Y₅Ga₃ (No. 193) by r²SCAN => elongation of the crystal's equilibrium form 1, flatness of the equilibrium crystal shape 1.14, surface area fraction of the dominant form on the equilibrium crystal shape 31 %, average surface energy γ_avg of the Wulff particle 1.13 J/m2, formation energy E_f of 5 nm NPs -0.352 eV/atom, sphericity (Wulff construction) 0.97
TiZn3Ga3 (R-3m) by r²SCAN (remark: with most of the surface rearranged) => elongation of the crystal's equilibrium form 1, flatness of the equilibrium crystal shape 1.18, surface area fraction of the dominant form on the equilibrium crystal shape 48 %, average surface energy γ_avg of the Wulff particle 1.163 J/m2, formation energy E_f of 5 nm NPs -0.062 eV/atom, sphericity (Wulff construction) 0.93
VPd6Cd (P4/mmm) by r²SCAN => elongation of the crystal's equilibrium form 1, flatness of the equilibrium crystal shape 1.17, average surface energy γ_avg of the Wulff particle 1.55 J/m2, formation energy E_f of 5 nm NPs -0.126 eV/atom, sphericity (Wulff construction) 0.93, A({001})/A_total from the Wulff construction 17 %
YHfN₂ (No. 166) by r²SCAN => elongation of the crystal's equilibrium form 1.01, flatness of the equilibrium crystal shape 1, surface area fraction of the dominant form on the equilibrium crystal shape 99 %, average surface energy γ_avg of the Wulff particle 1.419 J/m2, formation energy E_f of 5 nm NPs -1.810 eV/atom, sphericity (Wulff construction) 0.81
4H-silver by r²SCAN+rVV10 => elongation of the crystal's equilibrium form 1, flatness of the equilibrium crystal shape 1, surface area fraction of the dominant form on the equilibrium crystal shape 42 %, average surface energy γ_avg of the Wulff particle 1.251 J/m2, formation energy E_f of 5 nm NPs 0.170 eV/atom, sphericity (Wulff construction) 0.95 [measured: Ag (Fm-3m): mean surface energy 1.14 J/m² (crystal-vapour)]
Pd₄H (No. 221) by r²SCAN (remark: with most of the surface rearranged) => elongation of the crystal's equilibrium form 1, flatness of the equilibrium crystal shape 1, surface area fraction of the dominant form on the equilibrium crystal shape 73 %, average surface energy γ_avg of the Wulff particle 1.31 J/m2, formation energy E_f of 5 nm NPs 0.114 eV/atom, sphericity (Wulff construction) 0.92
In₂BiSe (No. 141) by r²SCAN+rVV10 => elongation of the crystal's equilibrium form 1, flatness of the equilibrium crystal shape 1.1, surface area fraction of the dominant form on the equilibrium crystal shape 26 %, average surface energy γ_avg of the Wulff particle 0.49 J/m2, formation energy E_f of 5 nm NPs -0.197 eV/atom, sphericity (Wulff construction) 0.94
MgBeSi₂P₄ (No. 82) by r²SCAN+rVV10 => elongation of the crystal's equilibrium form 1.11, flatness of the equilibrium crystal shape 1, average surface energy γ_avg of the Wulff particle 1.11 J/m2, formation energy E_f of 5 nm NPs -0.265 eV/atom
ScCoAl (No. 38) by r²SCAN => elongation of the crystal's equilibrium form 1.07, flatness of the equilibrium crystal shape 1, average surface energy γ_avg of the Wulff particle 1.724 J/m2, formation energy E_f of 5 nm NPs -0.232 eV/atom, sphericity (Wulff construction) 0.96
Mn₆RhPt (No. 123) by r²SCAN => elongation of the crystal's equilibrium form 1, flatness of the equilibrium crystal shape 1.05, average surface energy γ_avg of the Wulff particle 1.758 J/m2, formation energy E_f of 5 nm NPs -0.190 eV/atom, sphericity (Wulff construction) 0.93
stannite Cu₂CdGeTe₄ by r²SCAN+rVV10 => elongation of the crystal's equilibrium form 1, flatness of the equilibrium crystal shape 1.14, average surface energy γ_avg of the Wulff particle 0.51 J/m2, formation energy E_f of 5 nm NPs -0.086 eV/atom, sphericity (Wulff construction) 0.95, A({001})/A_total from the Wulff construction 13 %
Sc₂NiAl₄Si₂ (No. 139) by r²SCAN+rVV10 => elongation of the crystal's equilibrium form 1, flatness of the equilibrium crystal shape 1.02, average surface energy γ_avg of the Wulff particle 1.48 J/m2, formation energy E_f of 5 nm NPs -0.408 eV/atom, sphericity (Wulff construction) 0.95
ScInSn (No. 63) by r²SCAN+rVV10 => elongation of the crystal's equilibrium form 1.14, flatness of the equilibrium crystal shape 1.17, surface area fraction of the dominant form on the equilibrium crystal shape 37 %, average surface energy γ_avg of the Wulff particle 1.02 J/m2, formation energy E_f of 5 nm NPs -0.324 eV/atom, sphericity (Wulff construction) 0.93
CaAs₂O₆ (No. 162) by r²SCAN => elongation of the crystal's equilibrium form 1, flatness of the equilibrium crystal shape 1.12, average surface energy γ_avg of the Wulff particle 0.89 J/m2, formation energy E_f of 5 nm NPs -1.851 eV/atom, sphericity (Wulff construction) 0.92, A({0001})/A_total from the Wulff construction 0.0 %
Zr₂SiAs₃ (No. 115) by r²SCAN => elongation of the crystal's equilibrium form 1, flatness of the equilibrium crystal shape 1.38, surface area fraction of the dominant form on the equilibrium crystal shape 30 %, average surface energy γ_avg of the Wulff particle 1.078 J/m2, formation energy E_f of 5 nm NPs -0.734 eV/atom, sphericity (Wulff construction) 0.92
Th2Fe3B6 (Cmmm) by r²SCAN => elongation of the crystal's equilibrium form 1.05, flatness of the equilibrium crystal shape 1.07, surface area fraction of the dominant form on the equilibrium crystal shape 30 %, average surface energy γ_avg of the Wulff particle 1.997 J/m2, formation energy E_f of 5 nm NPs -0.225 eV/atom, sphericity (Wulff construction) 0.94